Calculated properties

With PBEsol on HSE06 geometries, we obtain for substitutional Zr on the Al site in sapphire (Al$_2$O$_3$) (charge -1, spin 1, about C3 symmetry, nucleus: O with 4 Al at 1.84 to 2.00 Å, 3.2 Å from the atom with the most spin, mean of 3 alike) an isotropic hyperfine parameter a for ¹⁷O of -8.28 MHz, an anisotropic ¹⁷O hyperfine coupling constant b (A∥ = a + 2b) of -0.73 MHz, an oxygen-17 quadrupole coupling constant (QCC) of 2.07 MHz and a ∫(ρ↑ − ρ↓) dV over the atom's Voronoi cell of 0.024 electrons. With HSE06, we obtain for substitutional Si on the Hf site next to the O self-interstitial in monoclinic HfO$_2$ (charge -1, spin 1/2, about C1 symmetry, nucleus: O with 3 Hf at 2.09 to 2.15 Å, 4.45 Å from the atom with the most spin) (remark: this charge is never the stable one) an isotropic hyperfine parameter a for ¹⁷O of -7.26 MHz, an anisotropic ¹⁷O hyperfine coupling constant b (A∥ = a + 2b) of -2.60 MHz, an oxygen-17 quadrupole coupling constant (QCC) of 1.06 MHz, a η$_{EFG}$ of 0.74, a ∫(ρ↑ − ρ↓) dV over the atom's Voronoi cell of 0.014 electrons and a s-orbital spin population in the atom's PAW sphere of 0.001 electrons. With HSE06, we obtain for substitutional C on the O site next to substitutional Sn on the Si site in α-quartz SiO$_2$ (space group P3$_2$21) (charge -1, spin 1/2, about C1 symmetry, nucleus: O with 2 Si at 1.59 to 1.62 Å, 2.76 Å from the atom with the most spin) an isotropic hyperfine parameter a for ¹⁷O of -4.49 MHz, an anisotropic ¹⁷O hyperfine coupling constant b (A∥ = a + 2b) of -1.31 MHz, an oxygen-17 quadrupole coupling constant (QCC) of -5.09 MHz, a η$_{EFG}$ of 0.32, a ∫(ρ↑ − ρ↓) dV over the atom's Voronoi cell of 0.007 electrons and a s-orbital spin population in the atom's PAW sphere of 0.001 electrons. Calculations on a zinc divacancy in InGaZnO$_4$ (space group P2/m) (Ga and Zn ordered in rows, charge -1, spin 1/2, about C1 symmetry, nucleus: O with 1 O at 1.31 Å and 1 In at 2.27 Å, part of the defect and with the most spin) with DD-PBE0 on HSE06 geometries yield an isotropic hyperfine parameter a for ¹⁷O of -44.6 MHz, an anisotropic ¹⁷O hyperfine coupling constant b (A∥ = a + 2b) of -87.9 MHz, an oxygen-17 quadrupole coupling constant (QCC) of 15.3 MHz and a ∫(ρ↑ − ρ↓) dV over the atom's Voronoi cell of 0.508 electrons. With PBEsol on HSE06 geometries, we obtain for a vacancy of Zr in HfZrO4 (space group Pc) (polar orthorhombic phase, Hf and Zr in alternate (001) planes, charge -3, spin 1/2, about C1 symmetry, nucleus: O with 2 Hf at 2.16 to 2.28 Å, 2 Zr at 2.17 to 2.28 Å and 1 O at 2.20 Å, 2.2 Å from the atom with the most spin) (remark: this charge is never the stable one) an isotropic hyperfine parameter a for ¹⁷O of -39.2 MHz, an anisotropic ¹⁷O hyperfine coupling constant b (A∥ = a + 2b) of -34.0 MHz, an oxygen-17 quadrupole coupling constant (QCC) of -3.04 MHz and a ∫(ρ↑ − ρ↓) dV over the atom's Voronoi cell of 0.212 electrons. With DD-PBE0 on HSE06 geometries, we obtain for N on O's site in cubic Y2O3 (space group Ia-3) (charge +3, spin 1, about C1 symmetry, nucleus: O with 4 Y at 2.28 to 2.31 Å, 2.88 Å from the atom with the most spin) (remark: this charge is never the stable one) an isotropic hyperfine parameter a for ¹⁷O of -2.75 MHz, an anisotropic ¹⁷O hyperfine coupling constant b (A∥ = a + 2b) of -2.74 MHz, an oxygen-17 quadrupole coupling constant (QCC) of 1.02 MHz and a ∫(ρ↑ − ρ↓) dV over the atom's Voronoi cell of 0.029 electrons. With HSE06, we obtain for an interstitial H atom next to an interstitial H atom in monoclinic ZrO$_2$ (charge +1, spin 1/2, about C1 symmetry, nucleus: O with 4 Zr at 2.15 to 2.27 Å, 3.87 Å from the atom with the most spin) (remark: this charge is never the stable one) an isotropic hyperfine parameter a for ¹⁷O of -0.78 MHz, an anisotropic ¹⁷O hyperfine coupling constant b (A∥ = a + 2b) of -2.73 MHz, an oxygen-17 quadrupole coupling constant (QCC) of -0.63 MHz, a η$_{EFG}$ of 0.42, a ∫(ρ↑ − ρ↓) dV over the atom's Voronoi cell of 0.029 electrons and an integrated p spin density inside the atomic PAW sphere of 0.009 electrons. With DD-PBE0 on HSE06 geometries, we obtain for substitutional Ga on the Zn site next to a Zn vacancy in wurtzite ZnO (charge +1, spin 1, about Cs symmetry, nucleus: O with 4 Zn at 1.95 to 1.99 Å, 3.02 Å from the atom with the most spin, mean of 2 alike) an isotropic hyperfine parameter a for ¹⁷O of -2.12 MHz, an anisotropic ¹⁷O hyperfine coupling constant b (A∥ = a + 2b) of -3.28 MHz, an oxygen-17 quadrupole coupling constant (QCC) of -0.70 MHz and a ∫(ρ↑ − ρ↓) dV over the atom's Voronoi cell of 0.035 electrons.